First-principles data

When YVS₆ (Pm) is calculated with r2SCAN, the density of states within about 0.2 eV of the Fermi level is 0.273 states/eV per atom.
We ran PBEsol on GaBP₂ (11-20) (P3m1) (slab thickness = 3.5 Å) and found that its surface energy is 0.6 J/m2.